revTPSS gives intermetallic NbV₂In (Ama2) (-1.5% biaxial strain in the (001) plane) a DOS within ~0.2 eV of E_F of 1.150 states/eV per atom.
DFT (PBEsol) predicts that cubic TiC has a DOS within ~0.2 eV of E_F of 0.151 states/eV per atom, a mean carrier speed at the Fermi energy of 5.560 10⁵ m/s, a direction-averaged ω_p of 3.600 eV and a (ρλ)_avg over directions of 23.42 10⁻¹⁶ Ω m².
DFT (PBEsol) gives the strontium niobium zirconium oxide Sr₂NbZrO₆ (P4/mmm) (at 15 GPa) a DOS within ~0.2 eV of E_F of 0.186 states/eV per atom.
r2SCAN meta-GGA predicts that the zirconium niobium nitride ZrNbN₂ (P4/mmm) (-3% uniaxial strain along [110]) has a DOS within ~0.2 eV of E_F of 0.418 states/eV per atom, an E(ε) − E(0) of 20.65 meV per atom and a uniaxial normal stress (compression negative) of -20.11 GPa.
vdW-DF gives As (Pm-3m) a DOS within ~0.2 eV of E_F of 0.483 states/eV per atom and a mean carrier speed at the Fermi energy of 15.26 10⁵ m/s.
r2SCAN meta-GGA predicts that intermetallic Ru₂Co₂CuAl₃ (P2/m) (+3% biaxial strain in the (001) plane) has a DOS within ~0.2 eV of E_F of 0.884 states/eV per atom.
DFT (PBE) gives beta′-CuZn a DOS within ~0.2 eV of E_F of 0.244 states/eV per atom and a mean carrier speed at the Fermi energy of 12.91 10⁵ m/s.
GFN1-xTB (tight binding) gives CSi₃ (P3m1) (-1% biaxial strain in the (0001) plane) a DOS within ~0.2 eV of E_F of 0.146 states/eV per atom, an E(ε) − E(0) of 2.472 meV per atom and a mean in-plane stress (negative in compression) of -2.262 GPa.
LDA (VWN) predicts that NbTaSe₂Te₂ (P6̄m2) has a DOS within ~0.2 eV of E_F of 1.055 states/eV per atom.
DFT (PBE) gives CdAl5 (P2/m) (remark: doubtful: the k-mesh, or the interpolation on it, may be too coarse) a DOS within ~0.2 eV of E_F of 0.387 states/eV per atom.
revPBE gives A15 GaMo₃ (+1.5% uniaxial strain along [001]) a DOS within ~0.2 eV of E_F of 0.456 states/eV per atom.
vdW-DF-cx gives MgAg6 (I4/mmm) a DOS within ~0.2 eV of E_F of 0.281 states/eV per atom.
WC predicts that Li2CuBi (Fm-3m) (at 8 GPa) has a DOS within ~0.2 eV of E_F of 0.302 states/eV per atom and a mean carrier speed at the Fermi energy of 7.928 10⁵ m/s.
optB88-vdW predicts that intermetallic RuNi (R3̄m) (+1% biaxial strain in the (0001) plane) has a DOS within ~0.2 eV of E_F of 1.449 states/eV per atom, a mean carrier speed at the Fermi energy of 3.509 10⁵ m/s, an E(ε) − E(0) of 4.136 meV per atom and a mean in-plane stress (negative in compression) of 4.932 GPa.
revTPSS predicts that Pd₆AlBBi (P6̄) has a DOS within ~0.2 eV of E_F of 0.308 states/eV per atom.
DFT (PBEsol) predicts that Ni has a DOS within ~0.2 eV of E_F of 1.662 states/eV per atom, a mean carrier speed at the Fermi energy of 2.839 10⁵ m/s, a spin polarisation in the vicinity of the Fermi level of -79.29 %, an isotropic shear modulus μ (Hill approximation) of 106.5 GPa, a Young's modulus (Voigt–Reuss–Hill average) of 276.4 GPa and an elastic stiffness c11 of 316.4 GPa. Measurements on Ni (Fm-3m) find a shear modulus of 77 GPa, a Young's modulus of 205 GPa (bulk) and a C11 of 247 GPa (cubic, single crystal, 298 K).